Calculated properties

According to HSE, SnGe2N4 (I-4) has a calculated least direct gap of 2.65 eV.
According to r²SCAN, LuNbO4 (P2/c) has a calculated least direct gap of 4.08 eV.
At the r²SCANh level, thallium(I) iodate (TlIO3) (R3m) shows a calculated least direct gap of 3.88 eV, a calculated band gap with spin-orbit coupling of 3.67 eV, a density of 6.79 g/cm³ and an energy above competing phases of -6 meV/atom. Measurements on it find a density of 6.8 g/cm³ (trigonal).
At the HSEsol level, Cu2MgSe2 (P-3m1) shows a calculated least direct gap of 1.63 eV, a density of 5.89 g/cm³ and an energy above competing phases of -3 meV/atom.
At the HSE level, Cs3TaTe4 (I-43m) shows a calculated least direct gap of 2.25 eV.
At the r²SCAN level, Y2Tc2O7 (Fd-3m) shows a calculated least direct gap of 1.54 eV.
According to HSE, ZrNBr (Pmmn) has a calculated least direct gap of 2.88 eV.
At the r²SCAN+U+rVV10 level, Sr2CrMoO6 (I4/m) shows a calculated least direct gap of 0.87 eV.
According to HSE, KIn3Br4 (R3m) has a calculated least direct gap of 2.25 eV.
According to r²SCANh, LiNbN2 (P2_1/m) has a calculated least direct gap of 2.36 eV and a density of 5.08 g/cm³.
At the HSE level, Mg4TlAs3 (P4/mmm) shows a calculated least direct gap of 1.17 eV.
At the HSEsol level, SnGe2Cl4 (P-3m1) shows a calculated least direct gap of 0.90 eV, a density of 3.16 g/cm³ and an energy above competing phases of 66 meV/atom.
According to r²SCAN+U, FeOsCl6 (R-3) has a calculated least direct gap of 0.40 eV.
According to HSE, NaLuW2O8 (C2/c) has a calculated least direct gap of 6.20 eV and a density of 5.24 g/cm³.
At the r²SCAN+rVV10 level, Rb2CdF4 (I4/mmm) shows a calculated least direct gap of 5.67 eV.
At the HSE level, BaGeS3 (P21/c) shows a calculated least direct gap of 2.62 eV.
According to HSE, KNaSe (P6_3/mmc) has a calculated least direct gap of 2.76 eV.
According to r²SCAN+U, cobalt oxyfluoride (CoOF) (Pmn2_1) has a calculated least direct gap of 1.73 eV.
At the HSE level, CaMg2FeH8 (P-3m1) shows a calculated least direct gap of 4.19 eV.
At the HSE level, PbHfF6 (P2_1/m) shows a calculated least direct gap of 7.09 eV.
According to HSE, K2Cu2GeS4 (C222) has a calculated least direct gap of 2.17 eV.
According to GGA-PBE, Ba3V2S8 (R-3m) has a calculated least direct gap of 1.45 eV.
According to GGA-PBE, CsTiBr3 (P63/mmc) has a calculated least direct gap of 0.17 eV.
According to HSE, CdSO3 (P21/c) has a calculated least direct gap of 5.24 eV.